First-principles data

In$_{0.75}$Ga$_{0.25}$As–AlAs$_{0.625}$Sb$_{0.375}$ heterointerface, (110) orientation, at the in-plane lattice constant of InP by HSE06 + spin-orbit coupling => electron barrier from the first layer into the second 0.926 eV, hole barrier from the first layer into the second 0.170 eV, calculated first layer's gap 0.473 eV, calculated second layer's gap 1.568 eV
LaYO$_{3}$–BaHf$_{0.75}$Sn$_{0.25}$O$_{3}$ heterointerface, (001) orientation, at the in-plane lattice constant of BaHf$_{0.75}$Sn$_{0.25}$O$_{3}$ by a dielectric-dependent hybrid + spin-orbit coupling (remark: this method failed a lab check: barrier for electrons) => electron barrier from the first layer into the second -1.375 eV
Cd$_{0.6875}$Mg$_{0.3125}$Te–CdTe heterointerface, (001) orientation, at the in-plane lattice constant of CdTe by HSE06 + spin-orbit coupling => electron barrier from the first layer into the second -0.274 eV, hole barrier from the first layer into the second -0.185 eV, calculated first layer's gap 1.725 eV, calculated second layer's gap 1.266 eV
NaSbO$_{3}$–LaAl$_{0.75}$Ga$_{0.25}$O$_{3}$ heterointerface, (001) orientation, at the in-plane lattice constant of SrTiO$_{3}$ by a dielectric-dependent hybrid + spin-orbit coupling (remark: this method failed a lab check: barrier for electrons) => electron barrier from the first layer into the second 2.984 eV
Hg$_{0.4375}$Cd$_{0.5625}$Se–MgSe$_{0.6875}$Te$_{0.3125}$ heterointerface, (110) orientation, at the in-plane lattice constant of GaSb by HSE06 + spin-orbit coupling => electron barrier from the first layer into the second 1.742 eV, hole barrier from the first layer into the second 0.469 eV, calculated first layer's gap 0.612 eV, calculated second layer's gap 2.824 eV
Al$_{0.6875}$Ga$_{0.3125}$As–AlAs heterointerface, (001) orientation, at the in-plane lattice constant of Al$_{0.6875}$Ga$_{0.3125}$As by HSE06 + spin-orbit coupling => electron barrier from the first layer into the second -0.169 eV, hole barrier from the first layer into the second 0.188 eV, calculated first layer's gap 1.968 eV, calculated second layer's gap 1.986 eV
β-AlIn0.5Ga0.5O3/β-Ga2O3 on β-Al0.25Ga1.75O3(−201) by a dielectric-dependent hybrid + spin-orbit coupling => electron barrier from the first layer into the second -0.248 eV, calculated first layer's gap 5.113 eV, calculated second layer's gap 5.118 eV
β-AlIn$_{0.25}$Ga$_{0.75}$O$_{3}$–β-AlGaO$_{3}$ heterointerface, (001) orientation, at the in-plane lattice constant of β-AlIn$_{0.25}$Ga$_{0.75}$O$_{3}$ by a dielectric-dependent hybrid + spin-orbit coupling => electron barrier from the first layer into the second 0.399 eV, calculated first layer's gap 5.753 eV, calculated second layer's gap 6.111 eV